Hf2Co3Ge (space group P6_3/mmc, #194) by SevenNet-0 (machine-learned potential) -> frequency of the lowest Γ-point optical mode (negative values denote imaginary frequencies) 58.31 cm-1
Ru2PdNi3GeSi2 (space group Amm2, #38), Amm2 chemical order, 67% hetero-pairs by PBEsol -> mean atomic volume 12 Å3/atom
Sc3FeS6 (space group R-3, #148), FM by HSE06 (remark: doubtful: it includes the strain energy of another functional's geometry) -> formation energy -1.6 eV/atom
LaCuCoP2 (space group I-4m2) by PET-OMat-S (machine-learned potential) -> mean atomic volume 16 Å3/atom
Ti3Pt2NiSi3 (space group P3m1, #156) by WC (remark: doubtful: it includes the strain energy of another functional's geometry) -> formation energy -0.9 eV/atom
Fe2TeSeS2 (space group Pm), at 4 GPa by r2SCAN -> mean atomic volume 16 Å3/atom
Ta3Si4Ge2 (space group C2, #5) by rSCAN (remark: doubtful: it includes the strain energy of another functional's geometry) -> formation energy -0.3 eV/atom
Hf2TaV3C4 (space group P-3m1, #164) by PBEsol+DMFT -> computed bandgap 0.0 eV
C20H16Br2 (space group P-1, #2), -1.5% (001) biaxial strain by rVV10 -> energy difference ΔE with respect to the unstrained lattice 0.345 meV atom⁻¹, avg. in-plane stress (+ = tension) -0.382 GPa
MnCo7 (space group P4/mmm, #123) by PBEsol -> total magnetic moment per atom 1.2 μ_B/atom
IrCo2 (space group P-3m1, #164), +1.6% (0001) biaxial strain by PBEsol -> DOS near E_F (about ±0.4 eV) 1.267 states/eV per atom, maximum local spin moment 1.656 μB, energy difference ΔE with respect to the unstrained lattice 11.34 meV atom⁻¹, avg. in-plane stress (+ = tension) 9.469 GPa
Ca2MgAg4Cd3 (space group P-4m2, #115) by PET-MAD-S 1.6 (machine-learned potential) -> elastic modulus C11 44.56 GPa, elastic modulus C12 50.08 GPa, elastic modulus C13 46.17 GPa, elastic modulus C33 88.07 GPa, elastic modulus C44 19.07 GPa